crystal; system; method; remark; binding energy of occupied level 13 (counted from the highest, with levels of like energy grouped) [eV]; binding energy of occupied level 14 (counted from the highest, with levels of like energy grouped) [eV]; binding energy of occupied level 15 (counted from the highest, with levels of like energy grouped) [eV]; binding energy of occupied level 16 (counted from the highest, with levels of like energy grouped) [eV]; binding energy of occupied level 17 (counted from the highest, with levels of like energy grouped) [eV]; binding energy of occupied level 18 (counted from the highest, with levels of like energy grouped) [eV]
gaseous InCl(NMe2); name: chloro(dimethylamido)indium; G0W0@ωB97X-D3(BJ)//ωB97X-D3(BJ); not checked against measurements; 16.6; 16.9; 20.3; 20.9; 22.7; 23.7